Calculated properties

## Sb$_{2}$SSe$_{2}$ (No. 160), 2D form, 1-layer
rVV10 results
remark: doubtful
conduction band minimum below the vacuum level: 5.46 eV

## SrWO$_{4}$ (010) (No. 13), 17.3 Å thick layer
HSE06 hybrid DFT results
conduction band minimum below the vacuum level: 3.05 eV

## SrCdAsI (No. 166), 2D form, 2L
r²SCAN+D3(BJ) results
conduction band minimum below the vacuum level: 4.65 eV

## B2S2O9 (C2), sheet, 1 layer
SOGGA results
conduction band minimum below the vacuum level: 2.07 eV

## FeTa$_{2}$O$_{6}$ (010) (No. 12), 3.8 Å thick layer
DFT (PBEsol) results
conduction band minimum below the vacuum level: 4.20 eV

## Cs2HfCl4Br2 (C2/m), (100) surface, 6.4 Å film
DFT (PBEsol) results
conduction band minimum below the vacuum level: 2.31 eV

## Pb$_{2}$Bi$_{2}$S$_{5}$ (No. 164), 2D form, 2L
LAK results
conduction band minimum below the vacuum level: 4.94 eV

## CdZnS2 (P-4m2), (100) surface, 5.9 Å film
DFT-LDA results
conduction band minimum below the vacuum level: 3.87 eV

## trigonal Fr₂ThI₆(101̄0) (P3̄m1, No. 164), film 14.5 angstroms in thickness
HSE06 hybrid DFT results
conduction band minimum below the vacuum level: 2.09 eV

## BiSbSe$_{2}$Te (No. 160), 2D form, 2L
DFT-LDA results
conduction band minimum below the vacuum level: 5.07 eV

## SrMgGe (001) (No. 62), 8.5 Å thick layer
r²SCAN+D3(BJ) results
conduction band minimum below the vacuum level: 2.16 eV

## Y$_{2}$CBr$_{2}$ (No. 166), 2D form, 3L
DFT-LDA results
conduction band minimum below the vacuum level: 5.11 eV

## CdSbO$_{2}$F (No. 11), 2D form, 2L
DFT-LDA results
conduction band minimum below the vacuum level: 4.38 eV

## SnO2 (P-3m1), sheet, 3 layers
r2SCAN meta-GGA results
conduction band minimum below the vacuum level: 5.81 eV
experiment: SnO2 (P42/mnm): electron affinity = 4.8 eV

## InB$_{2}$P$_{2}$As (11$\bar{2}$0) (No. 156), 7.0 Å thick layer
HISS results
remark: doubtful: this k-mesh is coarse for a metal
conduction band minimum below the vacuum level: 4.22 eV

## NaAgF$_{2}$ (100) (No. 166), 13.6 Å thick layer
HSE06 hybrid DFT results
conduction band minimum below the vacuum level: 3.30 eV

## LiTbSe$_{2}$ (11$\bar{2}$0) (No. 166), 4.0 Å thick layer
r2SCAN meta-GGA results
conduction band minimum below the vacuum level: 3.95 eV

## InGa$_{2}$Al$_{2}$N$_{5}$ (110) (No. 107), 6.4 Å thick layer
HSE06 hybrid DFT results
conduction band minimum below the vacuum level: 3.49 eV

## Bi$_{2}$S$_{2}$Se (010) (No. 71), 11.1 Å thick layer
r2SCAN meta-GGA results
conduction band minimum below the vacuum level: 4.05 eV

## Ag$_{2}$TeS (110) (No. 36), 4.1 Å thick layer
vdW-DF3-opt1 results
conduction band minimum below the vacuum level: 3.99 eV

## VPt$_{3}$S$_{2}$Se$_{6}$, point defect Rh$_{\mathrm{Pt}}$ (site 3 of 3) in a sheet, 11.1% Rh doping
r2SCAN meta-GGA results
conduction band minimum below the vacuum level: 5.46 eV

## HgTeSe$_{2}$ (No. 12), 2D form, 1-layer
DFT-LDA results
conduction band minimum below the vacuum level: 4.13 eV

## NaCuBrI (11$\bar{2}$0) (No. 156), 10.8 Å thick layer
r2SCAN meta-GGA results
conduction band minimum below the vacuum level: 2.27 eV

## ST12 Ge (100), 5.9 Å layer with hydrogen surface passivation
r2SCAN meta-GGA results
conduction band minimum below the vacuum level: 3.71 eV

## SrSn$_{2}$Se$_{3}$ (10$\bar{1}$0) (No. 164), 14.8 Å thick layer
WC results
conduction band minimum below the vacuum level: 4.12 eV

## Ga$_{2}$AlSb$_{3}$ (10$\bar{1}$0) (No. 186), 11.2 Å thick layer
DFT (PBEsol) results
conduction band minimum below the vacuum level: 4.16 eV

## SrCuInSe$_{3}$ (010) (No. 11), 4.0 Å thick layer
r2SCAN meta-GGA results
conduction band minimum below the vacuum level: 3.41 eV

## PbAt$_{2}$ (No. 166), 2D form, 1-layer
HISS+SOC results
conduction band minimum below the vacuum level: 4.42 eV

## RhPoBr, point defect V$_{\mathrm{Br}}^{×}$ in a sheet, periodic cell with 36 atoms
DFT (PBEsol) results
conduction band minimum below the vacuum level: 4.27 eV

## ZrTiAs$_{2}$Te$_{2}$ (100) (No. 44), 3.6 Å thick layer
DFT (PBEsol) results
conduction band minimum below the vacuum level: 4.42 eV

## Ge$_{3}$SeTe$_{2}$ (11$\bar{2}$0) (No. 156), 4.1 Å thick layer
BEEF-vdW results
conduction band minimum below the vacuum level: 4.21 eV

## InGa$_{3}$AlP$_{5}$ (010) (No. 8), 7.8 Å thick layer
r2SCAN meta-GGA results
conduction band minimum below the vacuum level: 4.07 eV